First-principles data

Calculations on SnVO₄ (P1̄) (bands: r2scan, kelvin: 600) with r²SCAN+DMFT on the frontier bands at 600 K, paramagnetic yield a paramagnetic bandgap Eg from DMFT in the frontier-band subspace of 1.79 eV and a persistent on-site moment m_loc with the frontier bands treated in DMFT of 1 μB.